First-principles data

[optB88-vdW//r2SCAN+rVV10] Cu(111) (clean surface), reaction Ru(PhEt)(Et-chd) → Ru(PhEt)* + Et-chd* (Ru(PhEt)(Et-chd) = (1-ethyl-1,4-cyclohexadiene)(ethylbenzene)ruthenium), 1.48 nm² surface unit cell (remark: r2SCAN+rVV10 missed its lab check on barriers; a higher saddle may lie on the way; its electronic state is in doubt; the path was followed in a higher electronic state; the saddle covers only part of the step; the saddle may be that of another motion): activation barrier (from the adsorbed state) = 0.93 eV, transition-state energy (relative to the separated reactants) = -0.18 eV
[transition-state theory on optB88-vdW//r2SCAN+rVV10] clean TiN(100), RuO4 adsorbed on a full inhibitor layer of methanesulfonic acid (bound by MeSO3H → CH3SO3* + ½ H2; 5.6 per nm²), 1.78 nm² surface unit cell (remark: not checked against measurements; its electronic state is in doubt; the adsorbed precursor is ionized, so this holds only at about one per cell; with estimated vibrations): Arrhenius activation energy of molecular desorption (250 °C) = 0.64 eV, log10 of the rate constant of molecular desorption in s⁻¹ (150 °C) = 7.8, log10 of the rate constant of molecular desorption in s⁻¹ (250 °C) = 9.2, log10 of the rate constant of molecular desorption in s⁻¹ (350 °C) = 10.2
[rev-vdW-DF2//r2SCAN+rVV10] Ru(0001) (clean surface), tetrakis(dimethylamido)hafnium adsorbed on a full inhibitor layer of butyltrihydroxysilane (bound by Si(nBu)(OH)3 → SiC4H11O3* + ½ H2; 5.1 per nm²), 1.57 nm² surface unit cell (remark: not checked against measurements): molecular adsorption energy (negative if bound) = -0.58 eV
[r2SCAN+rVV10] tungsten (110) surface with an ordered (2×1) oxygen adlayer in three-fold hollows at half-monolayer coverage, reaction Ru(EtCp)2 → C14H17Ru* + H* (by C-H scission, on the surface's metal atoms; Ru(EtCp)2 = bis(ethylcyclopentadienyl)ruthenium) at a full inhibitor layer of aniline (bound by aniline → C6H6N* + ½ H2; 3.5 per nm²), 1.70 nm² surface unit cell (remark: an unconfirmed saddle; the inhibitors move aside, over an unknown barrier): reacting C-H distance at the transition state = 1.66 Å, reacting H-W distance at the transition state = 1.88 Å, reacting C-W distance at the transition state = 2.38 Å
[transition-state theory on r2SCAN+rVV10] amorphous HfO2 with 6.7 OH per nm², tetrakis(dimethylamido)hafnium adsorbed on a full inhibitor layer of (3-aminopropyl)triethoxysilane (bound by APTES + H* → SiC7H18NO2* + C2H6O; 1.7 per nm²), 1.19 nm² cell, gas at 10 Pa (remark: not checked against measurements; one patch of a glass that a learned potential made; with estimated vibrations): log10 of the equilibrium fractional coverage by the intact molecule, ignoring reactions (250 °C) = -7.2
[transition-state theory on optB88-vdW//r2SCAN+rVV10] amorphous MoO3 with 4.1 OH per nm² (a model of molybdenum's native oxide), carrying the product of Ru(chd)(CO)3 → Ru(chd)(CO)2* + CO, reaction Ru(chd)(CO)2* + H2 → Ru(chd)(CO)(H2)* + CO, 1.46 nm² cell, gas at 10 Pa (remark: not checked against measurements; an approximate top, which may be no true saddle; one patch of a glass that a learned potential made; the precursor's own reaction is doubtful; with estimated vibrations): log10 of the net rate per site in s⁻¹, ignoring competing reactions (150 °C) = -14.6, log10 of the net rate per site in s⁻¹, ignoring competing reactions (250 °C) = -11.3, log10 of the net rate per site in s⁻¹, ignoring competing reactions (350 °C) = -9.1, log10 of the net rate per site in s⁻¹, ignoring competing reactions (450 °C) = -7.5
[transition-state theory on r2SCAN+rVV10] amorphous Si3N4 with 4.3 NH2 and 4.3 NH per nm², carrying the product of RuCpEt(CO)2 → RuC9H10O2* (with new covalent bonds), reaction Ru(C5H5)Et(CO)2* + H2 → RuH(C5H5)(CO)2* + C2H6, surface cell area 1.16 nm², p = 10 Pa (remark: not checked against measurements; a higher saddle may lie on the way; an approximate top, which may be no true saddle; its edge-sharing tetrahedra may be unusually reactive; one patch of a glass that a learned potential made; the adsorbed and transition states count from slightly different forms of the surface; the reference surface relaxed to a lower form; the slab has a lower form; with estimated vibrations): log10 of the net rate per site in s⁻¹, ignoring competing reactions (150 °C) = -19.3, log10 of the net rate per site in s⁻¹, ignoring competing reactions (250 °C) = -15.2, log10 of the net rate per site in s⁻¹, ignoring competing reactions (350 °C) = -12.3, log10 of the net rate per site in s⁻¹, ignoring competing reactions (450 °C) = -10.3
[transition-state theory on HSE06-D3(BJ)//r2SCAN+rVV10] Si0.5Ge0.5(100)-(2×1), with one H on each dimer atom, reaction MoOCl4 → MoCl4* + O*, 1.22 nm² cell, gas at 10 Pa (remark: r2SCAN+rVV10 missed its lab check on sticking probabilities; a higher saddle may lie on the way; an electron probably moves on adsorption; its electronic state is in doubt; one random arrangement of the alloy; other bonds change too; with estimated vibrations): Arrhenius activation energy of the reaction from the adsorbed state (250 °C) = 0.81 eV, log10 of the rate constant of the reaction from the adsorbed state in s⁻¹ (250 °C) = 5.6, log10 of the forward rate per site in s⁻¹, ignoring the reverse reaction (250 °C) = 1.9
[transition-state theory on ωB97M-V//r2SCAN+rVV10] a-SiO2:OH (4.1 per nm²) with O-Ru(cymene)(chd·H)* from the O-H* + Ru(cymene)(chd) step, H2 adsorbed, surface cell area 1.45 nm², p = 10 Pa (remark: not checked against measurements; one patch of a glass that a learned potential made; the precursor's own reaction is doubtful; the slab has a lower form): log10 of the equilibrium fractional coverage by the intact molecule, ignoring reactions (250 °C) = -5.9
[optB88-vdW//r2SCAN+rVV10] bare Mo(110), reaction C6H13S* → C6H13* + S* at a full inhibitor layer of hexanethiol (bound by HexSH → C6H13S* + ½ H2; 5.9 per nm²), 1.54 nm² cell (remark: r2SCAN+rVV10 missed its lab check on layers' densities and losses): activation barrier = 0.67 eV
[transition-state theory on ωB97M-V//r2SCAN+rVV10] a-Al2O3 with 7.2 F/nm², reaction Ru(tmm)(CO)3 → Ru(tmm)(CO)2* + CO (Ru(tmm)(CO)3 = tricarbonyl(trimethylenemethane)ruthenium) at a full inhibitor layer of aniline (bound by aniline → aniline*; 0.9 per nm²), surface cell area 1.11 nm², p = 10 Pa (remark: not checked against measurements; an unconfirmed saddle; one patch of a glass that a learned potential made; the slab has a lower form; with estimated vibrations): Arrhenius activation energy of the reaction from the adsorbed state (250 °C) = 1.73 eV, log10 of the rate constant of the reaction from the adsorbed state in s⁻¹ (250 °C) = -3.9, log10 of the reverse rate constant in s⁻¹ (250 °C) = 9.1, log10 of the reaction probability per collision (250 °C) = -15.4
[transition-state theory on rev-vdW-DF2//r2SCAN+rVV10] Si(110) surface with each topmost Si atom capped by one hydrogen atom, reaction Si-H* + HfCl4 → Si-Cl* + HfHCl3, surface cell area 1.25 nm², p = 10 Pa (remark: this method missed its lab check on sticking probabilities): log10 of the net rate per site in s⁻¹, ignoring competing reactions (150 °C) = -12.8, log10 of the net rate per site in s⁻¹, ignoring competing reactions (250 °C) = -10.4, log10 of the net rate per site in s⁻¹, ignoring competing reactions (350 °C) = -8.8, log10 of the net rate per site in s⁻¹, ignoring competing reactions (450 °C) = -7.6
[r2SCAN+rVV10] bare cubic TaN(100), distorted, reaction C4H10O3P* + H2O → BuPO3H2 + OH* at a full inhibitor layer of butylphosphonic acid (bound by BuPO3H2 → PC4H10O3* + ½ H2; 5.2 per nm²), 1.54 nm² surface unit cell (remark: the ideal slab's distortion is peculiar to this cell; the reference surface relaxed to a lower form): H-O distance at the transition state (a bond that the reaction forms) = 1.01 Å, O-H distance at the transition state (a bond that the reaction breaks) = 1.62 Å, O-Ta distance at the transition state (a bond that the reaction breaks, shorter of two) = 2.21 Å, O-Ta distance at the transition state (a bond that the reaction breaks, longer of two) = 3.97 Å, lower bound on the transition state's imaginary frequency = 122 cm-1, zero-point correction to the transition-state energy (relative to the separated reactants) = 0.07 eV
[transition-state theory on rev-vdW-DF2//r2SCAN+rVV10 (no better than guessing on published processes)] H-Ge(100) (2×1, singly terminated dimer atoms) relative to a-SiO2 at a surface OH coverage of 4.1 nm⁻², initial uptake of PCl3 with no inhibitor, precursor partial pressure 10 Pa (remark: this method missed its lab check on sticking probabilities; first steps on ideal surfaces, not a film's selectivity; one patch of a glass that a learned potential made; the limits are for a further step that takes 1 s or no time; the slab has a lower form; this approach missed its lab check on selectivity; uptake on H-terminated Ge is rough): lower limit of log10 of the uptake rate on H-terminated Ge over that on SiO2 (400 °C) = -4.7, lower limit of log10 of the uptake rate on H-terminated Ge over that on SiO2 (500 °C) = -5.8, lower limit of log10 of the uptake rate on H-terminated Ge over that on SiO2 (600 °C) = -6.6